DFT results

- the gas-phase reaction Ir(hfac)(CO)2 → Ir(CO)2 + hfac, hfac: hexafluoroacetylacetonate: rev-vdW-DF2//PBE0-D3(BJ) (remark: not checked against measurements; spin-orbit coupling is treated only roughly) reaction enthalpy at 298 K 464.7 kJ/mol
- gas-phase reaction CH2CHOH → CH2CHO + H: optB88-vdW//PBE0-D3(BJ) (remark: not checked against measurements) reaction enthalpy at 298 K 342.4 kJ/mol